Calculated properties

The point defect Co_Ni in CaF2-type NiSi2 was studied in r²SCAN (remark: not checked against measurements), where its relaxation volume equals -3.5 Å³, its slope of the formation energy with tensile biaxial strain in the (001) plane equals 21 meV/% and its slope of the formation energy with tensile strain under uniaxial stress along [100] equals 6 meV/%.
Within r²SCAN, the point defect N_O in ferroelectric orthorhombic HfO2 (most stable geometry for each charge state) (remark: not checked against measurements) is found to have a relaxation volume (charge 0) of 1.8 Å³.
The point defect Al_As in zinc-blende AlAs (space group F-43m, cubic) (most stable geometry for each charge state) was studied in DD-r²SCAN (remark: not checked against measurements), where its relaxation volume (charge 0) equals 10.5 Å³, its slope of the formation energy with tensile biaxial strain in the (001) plane (charge 0, minimum over orientations) equals -79 meV/%, its slope of the formation energy with tensile biaxial strain in the (001) plane (charge 0, maximum over orientations) equals -41 meV/%, its slope of the formation energy with tensile strain under uniaxial stress along [110] (charge 0, minimum over orientations) equals -69 meV/% and its slope of the formation energy with tensile strain under uniaxial stress along [110] (charge 0, maximum over orientations) equals -8 meV/%.
Within r²SCAN, the point defect V_Ni in nickel silicide (Ni3Si) (space group Pm-3m, cubic) is found to have a relaxation volume (128-site supercell) of -3.3 Å³.
Within r²SCAN, the (F_O–V_N) defect complex in sinoite (Si2N2O) (most stable geometry for each charge state) (remark: not checked against measurements) is found to have a relaxation volume (charge -1, Fermi level at the valence band top) of -3.0 Å³ and a relaxation volume (charge -1, Fermi level at the conduction band bottom) of -13.6 Å³.
The point defect Y_Si in β-Si3N4 (space group P6_3/m, hexagonal) (most stable geometry for each charge state) was studied in DD-r²SCAN (remark: not checked against measurements), where its relaxation volume (charge 0) equals 17.3 Å³.
The point defect N_i in monoclinic ZrO2 (space group P2_1/c, monoclinic) (in the most stable geometry along its diffusion pathway) was studied in HSE (remark: not checked against measurements), where its relaxation volume (charge +3, Fermi level at the valence band top) equals 8.8 Å³ and its relaxation volume (charge +3, Fermi level at the conduction band bottom) equals 7.1 Å³.
Within r²SCAN (VASP), N on Sb's site at the antiphase boundary on (110) in GaSb (space group F-43m) (charge 0) is found to have a relaxation volume (far from the fault) of -47.2 Å³.
Ga on Si's site in alpha-quartz SiO2 (space group P3221) (in its lowest form at each charge) was studied in HSE (remark: not checked against measurements), where its relaxation volume (charge -1, Fermi level at the valence band top) equals 10.1 Å³, its relaxation volume (charge -1, Fermi level at the conduction band bottom) equals -6.7 Å³, its slope of the formation energy with tensile biaxial strain in the (001) plane (charge -1, Fermi level at the valence band top) equals -44 meV/%, its slope of the formation energy with tensile strain under uniaxial stress along [100] (charge -1, Fermi level at the valence band top, minimum over orientations) equals -30 meV/% and its slope of the formation energy with tensile strain under uniaxial stress along [100] (charge -1, Fermi level at the valence band top, maximum over orientations) equals -3 meV/%.
Within r²SCAN, off-center N on Si's site in Ru2Si (space group Pnma) is found to have a relaxation volume (192-site supercell) of -1.5 Å³, a distance from the defect atom to the nearest Ru atom of 1.95 Å, a displacement of the N defect atom from the center of its site of 0.95 Å and a Bader charge of the N defect atom of -0.98 e.
Within r²SCAN, the point defect Ga_Cu in Cu (space group Fm-3m, cubic) (remark: the same calculation in PBEsol missed its lab check) is found to have a relaxation volume of 2.9 Å³, a slope of the formation energy with tensile biaxial strain in the (111) plane of -38 meV/% and a slope of the formation energy with tensile strain under uniaxial stress along [100] of -5 meV/%.
Si on Al's site next to a vacancy of N in wurtzite AlN (space group P63mc) (in its lowest form at each charge) was studied in HSE (remark: not checked against measurements), where its relaxation volume (charge +1, Fermi level at the valence band top) equals -2.5 Å³, its relaxation volume (charge +1, Fermi level at the conduction band bottom) equals 4.5 Å³, its slope of the formation energy with tensile biaxial strain in the (001) plane (charge +1, Fermi level at the valence band top) equals 124 meV/%, its slope of the formation energy with tensile strain under uniaxial stress along [100] (charge +1, Fermi level at the valence band top, minimum over orientations) equals 16 meV/% and its slope of the formation energy with tensile strain under uniaxial stress along [100] (charge +1, Fermi level at the valence band top, maximum over orientations) equals 101 meV/%.
Within r²SCAN, the point defect V_N in alpha-GaN (most stable geometry for each charge state) (remark: not checked against measurements) is found to have a relaxation volume (charge +3, Fermi level at the valence band top) of 12.6 Å³, a relaxation volume (charge +3, Fermi level at the conduction band bottom) of 29.7 Å³, a slope of the formation energy with tensile biaxial strain in the (001) plane (charge +3, Fermi level at the valence band top) of -342 meV/% and a slope of the formation energy with tensile strain under uniaxial stress along [100] (charge +3, Fermi level at the valence band top) of -116 meV/%.
Within RPBE, the point defect H_i in α-Ti (in the most stable geometry along its diffusion pathway) (remark: a rival form or path lies close; the same calculation in PBEsol missed its lab check) is found to have a relaxation volume of 1.7 Å³.
The point defect Mn_Co in CaF2-type CoSi2 was studied in GGA-PBEsol (remark: not checked against measurements), where its relaxation volume equals 3.2 Å³, its local moment on the solute equals 1.2 μB, its change in the total moment from the defect equals 1.7 μB, its slope of the formation energy with tensile biaxial strain in the (001) plane equals -30 meV/% and its slope of the formation energy with tensile strain under uniaxial stress along [100] equals -9 meV/%.
Within r²SCAN, the (F_O–F_O) defect complex in cubic Y2O3 (most stable geometry for each charge state) (remark: not checked against measurements) is found to have a relaxation volume (charge 0) of 5.2 Å³, a slope of the formation energy with tensile biaxial strain in the (001) plane (charge 0, minimum over orientations) of -63 meV/%, a slope of the formation energy with tensile biaxial strain in the (001) plane (charge 0, maximum over orientations) of -35 meV/%, a slope of the formation energy with tensile strain under uniaxial stress along [110] (charge 0, minimum over orientations) of -32 meV/% and a slope of the formation energy with tensile strain under uniaxial stress along [110] (charge 0, maximum over orientations) of -9 meV/%.